DFT results

VASP (PBEsol) gives boron-doped 4H-SiC with a doping concentration of 10^16.7 cm⁻³, grown at 1550 °C, an anion share of 1 and a hydrogen pressure of 10^−1 bar (remark: hydrogen from H2 or its compound with the anion, whichever gives it the lower chemical potential) a log₁₀ of the valence-band hole concentration in cm⁻³ of 16.50, an acceptor energy level of 0.160 eV and a thermodynamic supersaturation of -1.07 eV.